Simulation summary

We ran DLPNO-CCSD(T)/CBS//B3LYP-D4 plus ωB97M-V/SMD solvation on the aqueous cleavage of the Ge-O bond of Ge(OH)3-OSiH3 (a cluster model of SiGe's oxide) by HF with H3O⁺ (3 further explicit waters, etchant at 1 mol/L, its parts already together, associative path) (remark: this method missed its lab check) and found that its activation free energy at 25 °C (largest rise from the reactants or any earlier minimum) is 47.4 kJ mol⁻¹ and its log10 of the pseudo-first-order Eyring rate constant per bond in s⁻¹ at 25 °C and 1 mol/L preassociated etchant is 4.5. When the H_i defect in low quartz (SiO2) (M_tot = 0 μ_B at q = +1, M_tot = 1 μ_B at q = 0) is calculated with r2SCAN (remark: one charge is never the lowest (negative U); this method missed its lab check), the (+/0) donor level above the valence band is 4.54 eV and the donor ionization energy (+/0) is 2.07 eV. We ran PBEsol on the O_i defect in Ni2Al3 (space group P-3m1, no. 164) (remark: not checked against measurements) and found that its formation energy relative to the most stable O site in the extreme Ni-rich limit, where a native defect has zero formation energy is 0.38 eV, its formation energy relative to the most stable O site in the extreme Al-rich limit, where a native defect has zero formation energy is 1.30 eV and its ΔE_f relative to the most stable O site (midpoint chemical potentials) is 0.84 eV. When a Si atom (in ClSi; bonded to Cl, and to 3 Ru of the surface) of reacted SiH3Cl (split into ClSi (on Ru) and 3 × H (on Ru)) on bare Ru(0001) (coverage 0.99 per nm²) is calculated with PBEsol ΔSCF on r2SCAN+rVV10 geometries (remark: its lab check passed, but had no case like this; other products may be lower), the Fermi-referenced Si 2p3/2 XPS binding energy calibrated to a single measured peak is 99.87 eV.